Calculated properties

Calculations on orthorhombic Mo2Si3Ti in Amm2 (-1.5% strain applied along the [010] axis) with DFT-r2SCAN (remark: without LO-TO splitting) yield a highest phonon wavenumber at q = 0 (without LO–TO splitting) of 398 1/cm.
With DFT-r2SCAN, we obtain for SrYPt2Zn2 in P-3m1 (remark: without LO-TO splitting) a highest phonon wavenumber at q = 0 (without LO–TO splitting) of 201 1/cm.